Computed values

1. Si(111), with one F on each top Si atom, etch step (*Si)2SiF2 + HCl(g) → (*Si)SiClF2 + *SiH (HCl breaking the Si-Si back bond; once the site has reacted with 1 F2), 1.15 nm² cell: r2SCAN+rVV10 (remark: an adsorbed atom starts beneath the surface; other bonds change too) ΔE_ZPE for forming the product from the separated reactants 0.08 eV
2. otherwise clean Si0.5Ge0.5(001)-2×1, strained to the lattice of Si (−2.0%), reaction PH2* → PH* + H* (decomposition of an adsorbed fragment; the group's H moves to a surface Si atom that is two bonds from its site, and its P atom bonds to a surface Ge atom that is two bonds from its site) at the two atoms of one dimer (Si-PH2 and Si-H), 2.36 nm² cell: r2SCAN+rVV10 (remark: a state with two lone dangling bonds may have a lower, spin-polarized form; one random arrangement of the alloy; the reference surface relaxed to a lower form) ZPE contribution to the reaction energy ΔE 0.00 eV